Computed values

formula  symmetry  system  method  remark  result
tetragonal SnScBa(100) slab  P4/nmm  film thickness 9.9 Å  HSE06 hybrid DFT  -  theoretical energy band gap 0.00 eV
Y2NBi  P4/nmm  (100) surface, 11.3 Å film  r2SCAN meta-GGA  -  mean NN distance 2.470 Å; film thickness t from the outermost nuclear positions 9.386 Å; shortest nearest-neighbor distance 2.138 Å
tetragonal B2NP  P-4m2  -  PBEsol+D3(BJ)  -  directional harmonic mean hole mass ⟨1/mh*⟩⁻¹ 0.309 m₀
cubic ZnRhSc2(110) slab  Fm-3m  film thickness 6.9 Å  WC  doubtful: it includes the strain energy of another functional's geometry  surface energy γ 1.51 J/m^2
cubic Cr4MoNb  F-43m  neutral chromium vacancy, 24-atom simulation cell  r²SCAN+rVV10  -  electronic density of states near the Fermi level (within about 0.4 eV) 1.060 states/eV per atom
rhombohedral Zn2Pt3Ti2(0001) slab  R-3m  film thickness 13.2 Å  r²SCAN+SOC  -  surface energy γ 0.97 J/m^2
trigonal SnMg4SiO8  P3m1  neutral tin interstitial, pure-element reservoirs, 42-atom supercell  DFT (PBEsol)  -  formation enthalpy 2.98 eV
monoclinic ZnHgBe2S4  Cm  neutral beryllium antisite on the zinc site, 32-atom simulation cell  r²SCANh  -  theoretical widest gap in the density of states around EF 2.854 eV; theoretical occupied-unoccupied gap 2.854 eV
trigonal Al2Ga4As3Sb3  P3m1  neutral gallium antisite on the arsenic site (site 3 of 3), 36-atom simulation cell  HSE06 hybrid DFT  -  theoretical widest gap in the density of states around EF 0.388 eV; theoretical occupied-unoccupied gap 0.000 eV
rhombohedral Cr7W  R-3m  neutral chromium vacancy (next to 7 Cr and 1 W), 32-atom simulation cell  DFT (PBEsol)  -  electronic density of states near the Fermi level (within about 0.4 eV) 0.804 states/eV per atom
tetragonal NbTa2(100) slab  I4/mmm  film thickness 6.6 Å  HISS+SOC  -  electronic density of states near the Fermi level (within about 0.2 eV) 0.803 states/eV per atom
orthorhombic WSSe  Pmma  2D sheet, N = 4 layers  HSE12s  -  ionisation energy 5.35 eV
SrCuBi  R3m  (11-20) surface, 4.6 Å film  DFT (PBEsol)  -  E_vac − EF 2.63 eV
tetragonal AuSc2Mg  P4/mmm  neutral scandium vacancy, 32-atom simulation cell  TM  -  electronic density of states near the Fermi level (within about 0.4 eV) 0.735 states/eV per atom
orthorhombic AgAu5  Cmmm  -  BEEF-vdW  doubtful  electronic density of states near the Fermi level (within about 0.4 eV) 0.262 states/eV per atom
orthorhombic Hg2Cd3S5(010) slab  Imm2  film thickness 10.3 Å  HSE06 hybrid DFT  -  ionisation energy 6.49 eV